Calculations on BaSrHf2O6 (space group Pmm2) (+1% biaxial strain in the (100) plane) with GGA-PBEsol yield an average electron effective mass of 0.47 m₀.
Calculations on CdZn5S6 (space group P3m1) (at 0.5 GPa) with PBEsol+U yield an average electron effective mass of 0.18 m₀.
With GGA-PBE, we obtain for MoTe4Br (space group P-1) (at 1 GPa) an average electron effective mass of 0.39 m₀.
When unstrained TiO2 (anatase, I41/amd) is measured, the electron mass is 1 m_e (single crystal). With GGA-PBE, we obtain for rutile titanium(IV) oxide ((110) biaxial strain, ε∥ = +2.4%, ε⊥ = 0) (remark: doubtful) an average electron effective mass of 0.94 m₀.